| crystal | space group | case | method | remark | result |
|---|---|---|---|---|---|
| TiMoN2 | No. 174 | - | DFT (PBEsol) | - | volume 10.2 Å³/atom |
| PdNi9Al2 | No. 123 | -3% biaxial strain in the (001) plane, other dimensions held | DFT (PBE) | doubtful | net magnetic moment 0.21 μB/atom |
| Zr3SnS8 | No. 44 | - | r2SCAN+D3(BJ)-ATM | - | calculated band gap 0.19 eV |
| NbMoN2 | Imm2 | - | DFT-LDA | - | density of states within about 0.2 eV of the Fermi level 0.368 states/eV per atom |
| alpha-Ta | - | - | EAM (force field) | - | energy relative to the P42/mnm structure -37.56 meV/atom |
| Ca5CdO6 | Cm | +1.5% uniaxial strain along [100] | PBE0+D4 | - | calculated smallest direct gap 4.628 eV |
| CdSnS2 | No. 140 | - | DFT (PBEsol) | - | volume 27.3 Å³/atom |
| Zn6SeS2Te3 | P31m | - | Stillinger-Weber (force field) | - | volume 24.7 Å³/atom |